DFT results

DFT (PBEsol) predicts that neutral iridium on the indium site (Ir<sub>In</sub>) in In<sub>2</sub>ZnIr (space group No. 194) (32-atom cell, from the pure elements) has an E<sub>form</sub> of 0.5 eV. DFT-LDA predicts that a neutral Ti-on-W antisite in TiW2NbSe8 (space group P-6m2) (36-atom cell, from the pure elements) (remark: doubtful: it includes the strain energy of another functional's geometry) has an E<sub>form</sub> of -0.9 eV. DFT (PBEsol) predicts that neutral scandium on the hafnium site (Sc<sub>Hf</sub>) in Zn<sub>4</sub>HfSc<sub>3</sub> (space group No. 123) (32-atom cell, from the pure elements) has an E<sub>form</sub> of -0.3 eV. r2SCAN+SOC gives a neutral copper monovacancy (V<sub>Cu</sub>) (8-fold site) in Cu<sub>3</sub>Sr<sub>5</sub> (space group No. 69) (32-atom cell, Cu-rich) (remark: doubtful: it includes the strain energy of another functional's geometry) an E<sub>form</sub> of 0.3 eV.